Computed values

## CuSrSb (P6₃/mmc), under uniaxial strain of -1% in the [0001] direction
r2SCAN results
volume: 26.0 Å³/atom

## Sn₅SeTe₄ (R3̄m), +1% (0001) biaxial strain
MACE-MPA-0 (machine-learned potential) results
volume: 31.9 Å³/atom